{"formula": "(111) face of silicon with one hydrogen atom chemisorbed on every outermost atom", "case": "reaction Si-H* + InMe3 → Si-InMe2* + CH4 (ligand exchange on a hydrogen-ended surface), calculated in a cell of 1.15 square nanometers", "xc": "HSE06-D3(BJ)//r²SCAN+rVV10 with a ωB97M-V cluster correction", "remark": "not checked against measurements", "E(TS) − E(adsorbed reactants) [eV]": 1.43, "ΔE‡ relative to separated reactants [eV]": 0.93, "E_a,rev (from adsorbed products) [eV]": 2.36, "overall barrier height including desorption, max(E_j − E_i) over all states i and later states j [eV]": 1.43}
{"formula": "Si0.5Ge0.5(100)-(2×1), with one F on each dimer atom", "case": "etch step (*Si)2GeF2 + F(g) → (*Si)GeF3 + *Si• (F• breaking the Ge-Si back bond, from the Ge side; once the site has reacted with 1 F2), 1.22 nm² cell, Ge site starting with 1.72 and 1.77 Å bonds to F and 2.39 and 2.40 Å bonds to Si", "xc": "HSE06-D3(BJ)//r²SCAN+rVV10", "remark": "this method missed its lab check on barriers; a barrierless path may exist; a lower path may exist; its electronic state is in doubt; one random arrangement of the alloy; semilocal DFT tends to lower or remove radicals' barriers; the etchant has already bound at the start; the path was followed in a higher electronic state; the saddle may be that of another motion", "E_TS − E_IS [eV]": 0.53, "energy of the transition state relative to the isolated reactants [eV]": -1.84}
{"formula": "hydrogenated amorphous silicon carbonitride (SiCN:H) with 21% H (modelled as Si46N32C26H28)", "case": "reaction Si-C + HF → Si-F + H-C of one molecule with one Si-C bond, at the bond with the lowest transition state found", "xc": "rev-vdW-DF2 on r²SCAN+rVV10 geometries", "remark": "barely checked against measurements; the glass is a bond-switching model; this glass's gap and easiest reactions may be those of defects; probably about 0.2 eV too low, to judge by coupled cluster on molecules", "activation energy relative to the molecule's lowest-energy state next to the bond [eV]": 0.27}
{"formula": "clean W(110)", "case": "reaction Si(nPr)Cl3 → SiC3H7* + Cl* + Cl* + Cl* (Si(nPr)Cl3 = trichloro(propyl)silane), cell footprint 1.13 nm²", "xc": "rev-vdW-DF2//r²SCAN+rVV10", "remark": "r2SCAN+rVV10 missed its lab check on barriers; a higher saddle may lie on the way; an approximate top, which may be no true saddle", "E_TS − E_IS, with the adsorbed state as initial state (IS) [eV]": 0.25, "apparent barrier (transition state vs. separated reactants) [eV]": -0.57}